DFT results

With r2SCAN+U+rVV10, we obtain for Tl2WCl6 [I4/mmm] an electrons per atom (filled shells, Tl 6s) of 2.0, a band centre from the valence band top (filled shells, Tl 6s) of -3.53 eV, an electrons per atom (filled shells, Tl 6p) of 0.7, an electrons per atom (filled shells, W 5d) of 4.2, an electrons per atom (filled shells, Cl 3p) of 5.4 and a band centre from the valence band top (filled shells, Cl 3p) of -2.69 eV.
With r2SCAN meta-GGA, we obtain for PdPtGa [Pnma] an electrons per atom (filled shells, Ga 4p) of 2.1 and a band centre from the Fermi level (filled shells, Ga 4p) of -4.25 eV.
With r2SCAN meta-GGA, we obtain for Ti2CoRh [P4/mmm] an electrons per atom (filled shells, Ti 3d) of 2.9, a band centre from the Fermi level (filled shells, Ti 3d) of -2.45 eV, an electrons per atom (filled shells, Co 3d) of 7.8, a band centre from the Fermi level (filled shells, Co 3d) of -2.59 eV, an electrons per atom (filled shells, Rh 4d) of 8.3 and a band centre from the Fermi level (filled shells, Rh 4d) of -3.81 eV.
Calculations on CoZnGa [Pmmm] with r2SCAN meta-GGA yield an electrons per atom (filled shells, Co 3d) of 8.0, a band centre from the Fermi level (filled shells, Co 3d) of -1.61 eV, an electrons per atom (filled shells, Zn 3d) of 10, a band centre from the Fermi level (filled shells, Zn 3d) of -6.96 eV, an electrons per atom (filled shells, Ga 4s) of 1.3 and a band centre from the Fermi level (filled shells, Ga 4s) of -6.67 eV.
Calculations on Y3C [Immm] with r2SCAN+rVV10 yield an electrons per atom (filled shells, Y 4d) of 1.9, a band centre from the Fermi level (filled shells, Y 4d) of -1.29 eV, an electrons per atom (filled shells, C 2p) of 3.4 and a band centre from the Fermi level (filled shells, C 2p) of -1.98 eV.
With r2SCAN meta-GGA, we obtain for Pd2HfSb [P4/mmm] an electrons per atom (filled shells, Pd 4d) of 9.3, a band centre from the Fermi level (filled shells, Pd 4d) of -3.74 eV, an electrons per atom (filled shells, Hf 5d) of 2.8, a band centre from the Fermi level (filled shells, Hf 5d) of -3.22 eV, an electrons per atom (filled shells, Sb 5s) of 1.7 and a band centre from the Fermi level (filled shells, Sb 5s) of -9.54 eV.
Calculations on ErNb6Sn5 [R-3m] with r2SCAN meta-GGA yield an electrons per atom (filled shells, Sn 5p) of 2.8 and a band centre from the Fermi level (filled shells, Sn 5p) of -2.83 eV.
With r2SCAN+rVV10, we obtain for ordered BaSe1.5S0.5 [P1] an electrons per atom (filled shells, Ba 5p) of 6.0, a band centre from the valence band top (filled shells, Ba 5p) of -12.40 eV, an electrons per atom (filled shells, Se 4p) of 4.8, a band centre from the valence band top (filled shells, Se 4p) of -2.10 eV, an electrons per atom (filled shells, S 3p) of 4.9 and a band centre from the valence band top (filled shells, S 3p) of -2.33 eV.
Calculations on barium hexathiodiphosphate(IV) (Ba2P2S6) [P21/c] with r2SCAN+rVV10 yield an electrons per atom (filled shells, Ba 5p) of 6.0, a band centre from the valence band top (filled shells, Ba 5p) of -11.68 eV, an electrons per atom (filled shells, P 3p) of 2.9, an electrons per atom (filled shells, S 3p) of 4.8 and a band centre from the valence band top (filled shells, S 3p) of -1.83 eV.
With r2SCAN meta-GGA, we obtain for Li2SrYF8 [I-4] an electrons per atom (filled shells, Y 4d) of 0.9, a band centre from the Fermi level (filled shells, Y 4d) of -2.06 eV, an electrons per atom (filled shells, F 2p) of 5.6 and a band centre from the Fermi level (filled shells, F 2p) of -1.26 eV.
Calculations on Ag6InO8Cl [Fm-3m] with r2SCAN meta-GGA yield an electrons per atom (filled shells, Cl 3p) of 5.7, a band centre from the Fermi level (filled shells, Cl 3p) of -1.85 eV, an electrons per atom (filled shells, O 2p) of 4.9 and a band centre from the Fermi level (filled shells, O 2p) of -4.21 eV.
Calculations on La4CuIn [C2/c] with r2SCAN meta-GGA yield an electrons per atom (filled shells, In 5s) of 1.2, a band centre from the Fermi level (filled shells, In 5s) of -5.36 eV, an electrons per atom (filled shells, In 5p) of 2.1 and a band centre from the Fermi level (filled shells, In 5p) of -1.31 eV.
With r2SCAN meta-GGA, we obtain for CeVOTe2 [C2/m] an electrons per atom (filled shells, O 2p) of 4.8, a band centre from the Fermi level (filled shells, O 2p) of -4.70 eV, an electrons per atom (filled shells, Te 5s) of 1.8, a band centre from the Fermi level (filled shells, Te 5s) of -11.15 eV, an electrons per atom (filled shells, Te 5p) of 4.5 and a band centre from the Fermi level (filled shells, Te 5p) of -2.72 eV.
With r2SCAN+U, we obtain for SrV(AsO4)2 [C2/m] an electrons per atom (filled shells, V 3d) of 2.9, a band centre from the valence band top (filled shells, V 3d) of -3.27 eV, an electrons per atom (filled shells, As 4s) of 0.5, a band centre from the valence band top (filled shells, As 4s) of -9.14 eV, an electrons per atom (filled shells, As 4p) of 1.2 and a band centre from the valence band top (filled shells, As 4p) of -5.37 eV.
Calculations on C4H14F4N2O2V [P-1] with r2SCAN+rVV10 yield an electrons per atom (filled shells, C 2p) of 2.7, a band centre from the valence band top (filled shells, C 2p) of -6.77 eV, an electrons per atom (filled shells, O 2p) of 4.8, a band centre from the valence band top (filled shells, O 2p) of -4.66 eV, an electrons per atom (filled shells, F 2p) of 5.6 and a band centre from the valence band top (filled shells, F 2p) of -4.87 eV.
With r2SCAN meta-GGA, we obtain for NaCaAlF6·H2O [P21/c] an electrons per atom (filled shells, Al 3p) of 0.5, a band centre from the valence band top (filled shells, Al 3p) of -3.15 eV, an electrons per atom (filled shells, O 2p) of 5.0, a band centre from the valence band top (filled shells, O 2p) of -2.46 eV, an electrons per atom (filled shells, H 1s) of 0.3 and a band centre from the valence band top (filled shells, H 1s) of -5.58 eV.
With r2SCAN meta-GGA, we obtain for Y4IrCu3 [Pmm2] an electrons per atom (filled shells, Y 4d) of 2.1, a band centre from the Fermi level (filled shells, Y 4d) of -2.06 eV, an electrons per atom (filled shells, Ir 5d) of 8.2, a band centre from the Fermi level (filled shells, Ir 5d) of -2.51 eV, an electrons per atom (filled shells, Cu 3d) of 9.7 and a band centre from the Fermi level (filled shells, Cu 3d) of -3.34 eV.
With r2SCAN meta-GGA, we obtain for CeGa2H2 [P6/mmm] an electrons per atom (filled shells, Ga 4p) of 2.1, a band centre from the Fermi level (filled shells, Ga 4p) of -3.72 eV, an electrons per atom (filled shells, H 1s) of 1.0 and a band centre from the Fermi level (filled shells, H 1s) of -4.80 eV.
With r2SCAN meta-GGA, we obtain for HfRhPtIn [I-4m2] an electrons per atom (filled shells, Hf 5d) of 2.9, a band centre from the Fermi level (filled shells, Hf 5d) of -3.41 eV, an electrons per atom (filled shells, Rh 4d) of 8.4, a band centre from the Fermi level (filled shells, Rh 4d) of -2.91 eV, an electrons per atom (filled shells, Pt 5d) of 8.9 and a band centre from the Fermi level (filled shells, Pt 5d) of -4.26 eV.
Calculations on Co3(AsO4)2·8H2O [C2/m] with r2SCAN+U+rVV10 yield an electrons per atom (filled shells, Co 3d) of 7.2, a band centre from the valence band top (filled shells, Co 3d) of -2.29 eV, an electrons per atom (filled shells, H 1s) of 0.4, a band centre from the valence band top (filled shells, H 1s) of -7.93 eV, an electrons per atom (filled shells, As 4s) of 0.5 and a band centre from the valence band top (filled shells, As 4s) of -9.29 eV.
With r2SCAN+rVV10, we obtain for GaSi2Te6 [C2/c] an electrons per atom (filled shells, Te 5p) of 4.2 and a band centre from the Fermi level (filled shells, Te 5p) of -2.36 eV.
Calculations on BaAuVTe3 [P21/m] with r2SCAN+rVV10 yield an electrons per atom (filled shells, Te 5s) of 1.8, a band centre from the Fermi level (filled shells, Te 5s) of -11.08 eV, an electrons per atom (filled shells, Te 5p) of 4.8 and a band centre from the Fermi level (filled shells, Te 5p) of -2.57 eV.
With r2SCAN meta-GGA, we obtain for calcium metagermanate (CaGeO3) [R-3] an electrons per atom (filled shells, Ge 4s) of 0.6, a band centre from the valence band top (filled shells, Ge 4s) of -6.76 eV, an electrons per atom (filled shells, Ge 4p) of 1.0, a band centre from the valence band top (filled shells, Ge 4p) of -3.75 eV, an electrons per atom (filled shells, O 2p) of 5.1 and a band centre from the valence band top (filled shells, O 2p) of -1.82 eV.
With r2SCAN meta-GGA, we obtain for Cu2GaAlS4 [I-4] an electrons per atom (filled shells, Cu 3d) of 9.8, a band centre from the valence band top (filled shells, Cu 3d) of -1.67 eV, an electrons per atom (filled shells, Ga 4s) of 1.0, a band centre from the valence band top (filled shells, Ga 4s) of -8.62 eV, an electrons per atom (filled shells, Ga 4p) of 1.7 and an electrons per atom (filled shells, Al 3p) of 1.6.
Calculations on MnTi2Te4 [C2/m] with r2SCAN meta-GGA yield an electrons per atom (filled shells, Te 5p) of 4.6 and a band centre from the Fermi level (filled shells, Te 5p) of -3.13 eV.
With r2SCAN meta-GGA, we obtain for ZrAu4Ga2 [R-3m] an electrons per atom (filled shells, Ga 4p) of 2.6 and a band centre from the Fermi level (filled shells, Ga 4p) of -3.74 eV.
With r2SCAN meta-GGA, we obtain for YNbB4 [Immm] an electrons per atom (filled shells, Y 4d) of 2.2, a band centre from the Fermi level (filled shells, Y 4d) of -4.06 eV, an electrons per atom (filled shells, Nb 4d) of 3.9, a band centre from the Fermi level (filled shells, Nb 4d) of -3.29 eV, an electrons per atom (filled shells, B 2p) of 2.4 and a band centre from the Fermi level (filled shells, B 2p) of -4.49 eV.
Calculations on CoIr [Cm] with r2SCAN meta-GGA yield an electrons per atom (filled shells, Co 3d) of 7.7, a band centre from the Fermi level (filled shells, Co 3d) of -2.74 eV, an electrons per atom (filled shells, Ir 5d) of 8.0 and a band centre from the Fermi level (filled shells, Ir 5d) of -3.74 eV.
Calculations on TiCoRhGe [F-43m] with r2SCAN meta-GGA yield an electrons per atom (filled shells, Ge 4s) of 1.4, a band centre from the Fermi level (filled shells, Ge 4s) of -10.39 eV, an electrons per atom (filled shells, Ge 4p) of 3.2 and a band centre from the Fermi level (filled shells, Ge 4p) of -4.66 eV.
With r2SCAN meta-GGA, we obtain for Sc2SnO2 [I4/mmm] an electrons per atom (filled shells, O 2p) of 4.9 and a band centre from the Fermi level (filled shells, O 2p) of -5.19 eV.
With r2SCAN meta-GGA, we obtain for Pd5Au6Sn [Immm] an electrons per atom (filled shells, Sn 5p) of 2.6 and a band centre from the Fermi level (filled shells, Sn 5p) of -4.45 eV.
With r2SCAN meta-GGA, we obtain for Cr4AlSi [P4/mmm] an electrons per atom (filled shells, Cr 3d) of 5.2, a band centre from the Fermi level (filled shells, Cr 3d) of -2.73 eV, an electrons per atom (filled shells, Al 3p) of 2.3, a band centre from the Fermi level (filled shells, Al 3p) of -3.93 eV, an electrons per atom (filled shells, Si 3p) of 2.8 and a band centre from the Fermi level (filled shells, Si 3p) of -4.87 eV.